compound; symmetry; system; method; remark; result
ScInAl4N6; #8; +1.5% biaxial strain parallel to (010); PBEsol; -; "longest center-to-vertex distance in the N coordination polyhedron 2.195 Å; lattice strain perpendicular to the (010) planes -1.149 %"
Ta2WCN2; #6; -1.2% biaxial strain parallel to (010); PBE; -; "longest center-to-vertex distance in the N coordination polyhedron 2.170 Å; lattice strain perpendicular to the (010) planes 0.559 %"
Sc2InN3; #71; -; PBEsol; -; longest center-to-vertex distance in the N coordination polyhedron 2.330 Å
InAl3N4; Cm; -3% uniaxial strain along [010]; r2SCAN; -; "longest center-to-vertex distance in the N coordination polyhedron 2.115 Å; mean ε_trans 0.726 %"
YScAlN3; Imm2; at 4 GPa; PBEsol; -; "longest center-to-vertex distance in the N coordination polyhedron 2.346 Å; volumetric change -1.927 %"
MgScGaSnN4; #6; +2.4% biaxial strain parallel to (100); PBEsol; -; "longest center-to-vertex distance in the N coordination polyhedron 2.148 Å; lattice strain perpendicular to the (100) planes -2.647 %"
In2Ga2N3As; #25; +1.5% biaxial strain parallel to (100); PBEsol; -; "longest center-to-vertex distance in the N coordination polyhedron 2.190 Å; lattice strain perpendicular to the (100) planes -1.326 %"
Ti7NbN8; #12; +2% uniaxial strain parallel to [100]; PBEsol; -; "longest center-to-vertex distance in the N coordination polyhedron 2.172 Å; mean ε_trans -0.540 %"
WMo2N3; #36; at 7.5 gigapascals; r2SCAN; -; "longest center-to-vertex distance in the N coordination polyhedron 2.183 Å; volumetric change -1.905 %"
Nb2CN; #25; -; PBE; -; longest center-to-vertex distance in the N coordination polyhedron 2.268 Å
ordered Ga1.5Al0.5BN3; #8; -; r2SCAN+D3(BJ); doubtful: the result may have an error that comes from the set-up or the analysis; longest center-to-vertex distance in the N coordination polyhedron 1.867 Å
TaW3C2N2; #25; +1% biaxial strain parallel to (001); PBEsol; -; "longest center-to-vertex distance in the N coordination polyhedron 2.227 Å; lattice strain perpendicular to the (001) planes -0.527 %"
TaNb2N3; Amm2; -0.75% uniaxial strain along [100]; PBEsol; -; "longest center-to-vertex distance in the N coordination polyhedron 2.227 Å; mean ε_trans 0.137 %"
ordered Sc0.8Al0.2N; #71; +1.6% biaxial strain parallel to (010); PBEsol; -; "longest center-to-vertex distance in the N coordination polyhedron 2.280 Å; lattice strain perpendicular to the (010) planes -0.903 %"
Li3FeN2; Ibam; +0.5% uniaxial strain along [010]; PBEsol; -; "longest center-to-vertex distance in the N coordination polyhedron 2.144 Å; mean ε_trans -0.035 %"
ordered Ga0.25Al0.75N; #6; -2% biaxial strain parallel to (010); PBEsol; -; "longest center-to-vertex distance in the N coordination polyhedron 1.937 Å; lattice strain perpendicular to the (010) planes 1.434 %"
ordered Zr0.25Ti0.75N; #12; -0.75% uniaxial strain parallel to [001]; PBE; -; "longest center-to-vertex distance in the N coordination polyhedron 2.231 Å; mean ε_trans 0.191 %"
Zn6WTeN8; #6; +1.2% uniaxial strain parallel to [001]; PBEsol; -; "longest center-to-vertex distance in the N coordination polyhedron 2.065 Å; mean ε_trans -0.351 %"
GaAl2N3; #21; +3% biaxial strain parallel to (100); r2SCAN; -; "longest center-to-vertex distance in the N coordination polyhedron 1.971 Å; lattice strain perpendicular to the (100) planes -3.413 %"
Sr2CrN3; #2; at 6 gigapascals; r2SCAN; -; "longest center-to-vertex distance in the N coordination polyhedron 1.865 Å; volumetric change -5.400 %"
YScAl2N4; #25; -2% biaxial strain parallel to (001); PBE; -; "longest center-to-vertex distance in the N coordination polyhedron 2.356 Å; lattice strain perpendicular to the (001) planes 0.938 %"
In2Ga3AlN6; #8; -1.2% biaxial strain parallel to (100); PBE; -; "longest center-to-vertex distance in the N coordination polyhedron 2.182 Å; lattice strain perpendicular to the (100) planes 0.930 %"
Ti2Nb3VN6; #8; -3% biaxial strain parallel to (001); PBE; -; "longest center-to-vertex distance in the N coordination polyhedron 2.460 Å; lattice strain perpendicular to the (001) planes 2.781 %"
HfZrVN3; #44; -2% biaxial strain parallel to (001); PBEsol; -; "longest center-to-vertex distance in the N coordination polyhedron 2.292 Å; lattice strain perpendicular to the (001) planes 1.647 %"
Hf4ZrC2N3; Imm2; -1.5% biaxial strain in the (001) plane; PBE; -; "longest center-to-vertex distance in the N coordination polyhedron 2.331 Å; lattice strain perpendicular to the (001) planes 0.908 %"
Ga3AlN2AsP; Cm; -1.5% biaxial strain in the (010) plane; LDA; -; "longest center-to-vertex distance in the N coordination polyhedron 2.041 Å; lattice strain perpendicular to the (010) planes 1.073 %"
β-TaNO; -; -1.2% uniaxial strain parallel to [001]; PBE; -; "longest center-to-vertex distance in the N coordination polyhedron 2.168 Å; mean ε_trans 0.282 %"
ordered Ta0.5Nb0.5N; #38; +0.5% uniaxial strain parallel to [100]; r2SCAN; -; "longest center-to-vertex distance in the N coordination polyhedron 2.236 Å; mean ε_trans -0.093 %"
Hf3Ti2NbN6; #38; -; PBE; -; longest center-to-vertex distance in the N coordination polyhedron 2.257 Å
HfSi5N8; #6; +3.6% biaxial strain parallel to (001); PBEsol; -; "longest center-to-vertex distance in the N coordination polyhedron 1.838 Å; lattice strain perpendicular to the (001) planes -2.873 %"
HfZr2CN2; #5; +1.2% uniaxial strain parallel to [010]; PBE; -; "longest center-to-vertex distance in the N coordination polyhedron 2.374 Å; mean ε_trans -0.272 %"
GeSi2N4; #9; -2% uniaxial strain parallel to [001]; PBEsol; -; "longest center-to-vertex distance in the N coordination polyhedron 1.847 Å; mean ε_trans 0.384 %"